DFT results

Task: estimate the LDA result for GaAlO3 [R-3] (remark: doubtful: it includes the strain energy of another functional's geometry).
Answer: formation energy -2.79 eV per atom

Task: estimate the PET-MAD-S 1.6+D3(BJ) (machine-learned potential) result for Hf3ZrSSe7 [Cm].
Answer: formation energy -1.60 eV per atom